DFT results

1. aqueous half-reaction [Ce(OH)4(H2O)2] + H⁺ + e⁻ ⇌ [Ce(OH)3(H2O)3]: PBE0-D3(BJ)/SMD//B3LYP-D4 with no outer waters (remark: the same calculation in ωB97M-V/SMD missed its lab check; the method's mean absolute error on like measurements is 0.38 V) standard reduction potential E° versus the standard hydrogen electrode 0.88 V
2. aqueous half-reaction [CuO(H2O)4]⁺ + e⁻ ⇌ [Cu(OH)2(H2O)3]: r²SCAN-D4/SMD//B3LYP-D4 with no outer waters and a literature proton hydration energy (remark: the same calculation in ωB97M-V/SMD missed its lab check; the method's mean absolute error on like measurements is 0.26 V) standard reduction potential E° versus the standard hydrogen electrode 1.70 V
3. half-reaction [VO(OH)(H2O)4]⁺(aq) + H⁺(aq) + e⁻ → [V(OH)2(H2O)4]⁺(aq): r²SCAN-D4/SMD//B3LYP-D4 with 12 explicit outer waters (remark: the method's mean absolute error on like measurements is 0.30 V) standard reduction potential E° versus the standard hydrogen electrode 0.10 V
4. aqueous half-reaction [Pd(OH)2(H2O)4]²⁺ + 2 e⁻ ⇌ [Pd(OH)2(H2O)2] + 2 H2O: PBE0-D3(BJ)/SMD//B3LYP-D4 with no outer waters and a literature proton hydration energy (remark: the same calculation in ωB97M-V/SMD missed its lab check; the method's mean absolute error on like measurements is 0.38 V) standard reduction potential E° versus the standard hydrogen electrode 1.68 V
5. aqueous half-reaction [MoOF2(OH)2]⁻ + H2O + e⁻ ⇌ [MoF2(OH)4]²⁻: PBE0-D3(BJ)/SMD//B3LYP-D4 with no outer waters and a literature proton hydration energy (remark: the same calculation in ωB97M-V/SMD missed its lab check; the method's mean absolute error on like measurements is 0.38 V) standard reduction potential E° versus the standard hydrogen electrode -1.43 V
6. aqueous half-reaction [SnF4(H2O)2] + 2 e⁻ ⇌ [SnF4]²⁻ + 2 H2O: ωB97M-V/SMD//B3LYP-D4 with 12 explicit outer waters plus a DLPNO-CCSD(T) correction found without them (remark: the method's mean absolute error on like measurements is 0.09 V) standard reduction potential E° versus the standard hydrogen electrode -0.27 V
7. the aqueous half-reaction [Pt(OH)3(H2O)3]⁺ + 2 e⁻ ⇌ [Pt(OH)3(H2O)]⁻ + 2 H2O: DLPNO-CCSD(T)/CBS//B3LYP-D4 plus ωB97M-V/SMD solvation with no outer waters and a literature proton hydration energy (remark: the same calculation in ωB97M-V/SMD missed its lab check; the method's mean absolute error on like measurements is 0.29 V) standard reduction potential E° versus the standard hydrogen electrode 0.68 V
8. the aqueous half-reaction [MoCl(OH)3(H2O)2] + e⁻ ⇌ [MoCl(OH)3(H2O)2]⁻: ωB97M-V/SMD//B3LYP-D4 with 12 explicit outer waters (remark: the method's mean absolute error on like measurements is 0.19 V) standard reduction potential E° versus the standard hydrogen electrode -0.41 V
9. aqueous half-reaction [Cu(CH4N2S)(H2O)5]²⁺ + e⁻ ⇌ [Cu(CH4N2S)(H2O)3]⁺ + 2 H2O, ligand, in any protonation state: thiourea: PBE0-D3(BJ)/SMD//B3LYP-D4 with 12 explicit outer waters (remark: the method's mean absolute error on like measurements is 0.19 V) standard reduction potential E° versus the standard hydrogen electrode 0.63 V
10. aqueous half-reaction [Cu(NH3)3(H2O)2]²⁺ + e⁻ ⇌ [Cu(NH3)3(H2O)]⁺ + H2O: r²SCAN-D4/SMD//B3LYP-D4 with 12 explicit outer waters (remark: the method's mean absolute error on like measurements is 0.30 V) standard reduction potential E° versus the standard hydrogen electrode -0.20 V
11. aqueous half-reaction [MoO2F2(OH)]⁻ + H⁺ + e⁻ ⇌ [MoOF2(OH)2]⁻: ωB97M-V/SMD//B3LYP-D4 with no outer waters (remark: this method missed its lab check; the method's mean absolute error on like measurements is 0.49 V) standard reduction potential E° versus the standard hydrogen electrode 0.35 V
12. aqueous half-reaction [CrO3(OH)]⁻ + 2 H2O + 3 H⁺ + 3 e⁻ ⇌ [Cr(OH)4(H2O)2]⁻: LC-ωPBE-D3(BJ)/SMD//B3LYP-D4 with no outer waters (remark: the same calculation in ωB97M-V/SMD missed its lab check; the method's mean absolute error on like measurements is 0.44 V) standard reduction potential E° versus the standard hydrogen electrode 0.93 V